Task: estimate the HSE06 result for Ca_{Y}–Zr_{Y} in cubic O3Y2 in Ia-3, cubic (charge -1, spin 1/2, on the Y site with 6 O at a mean 2.28 Å and the Y site with 6 O at a mean 2.28 Å, about C1 symmetry, nucleus: O with 1 Zr at 2.17 Å, 2 Y at 2.26 to 2.35 Å and 1 Ca at 2.44 Å, 2.17 Å from the atom with the most spin).
Answer: l = 1 component of the spin population in the atom's PAW sphere 0.007 electrons

Q: What does HSE06 give for La_{Al}–Zr_{Al} in sapphire (Al2O3) (charge -1, spin 1, about C1 symmetry, nucleus: O with 3 Al at 1.82 to 2.02 Å and 1 La at 2.42 Å, 3.35 Å from the atom with the most spin)?
A: The l = 1 component of the spin population in the atom's PAW sphere is 0.011 electrons.

Task: estimate the HSE06 result for the Ir_{Zr} defect in monoclinic O2Zr (charge +3, spin 2, about C1 symmetry, nucleus: O with 1 Ir at 1.92 Å and 2 Zr at 2.15 to 2.16 Å, 1.92 Å from the atom with the most spin).
Answer: l = 1 component of the spin population in the atom's PAW sphere 0.110 electrons

Q: What does HSE06 give for Ga on Al's site next to interstitial N in wurtzite AlN in P63mc (charge +1, spin 1, about Cs symmetry, nucleus: N with 1 N at 1.27 Å, 1 Al at 1.90 Å and 1 Ga at 1.96 Å, part of the defect and with the most spin)?
A: The l = 1 component of the spin population in the atom's PAW sphere is 0.573 electrons.

Q: What does HSE06 give for Zr_{Hf}–O_{i} in m-HfO2 (charge +1, spin 1/2, about C1 symmetry, nucleus: O with 2 Hf at 2.06 to 2.13 Å, 1 Zr at 2.10 Å and 1 O at 2.20 Å, 2.2 Å from the atom with the most spin) (remark: this charge is never the stable one)?
A: The l = 1 component of the spin population in the atom's PAW sphere is 0.170 electrons.

Task: estimate the HSE06 result for Ca_{Ga}–Si_{Ga} in β-Ga2O3 in C2/m, monoclinic (charge +1, spin 1/2, on the Ga site with 4 O at a mean 1.84 Å and the Ga site with 6 O at a mean 2.00 Å, about C1 symmetry, nucleus: O with 3 Ga at 1.84 to 1.96 Å, 2.84 Å from the atom with the most spin).
Answer: l = 1 component of the spin population in the atom's PAW sphere 0.040 electrons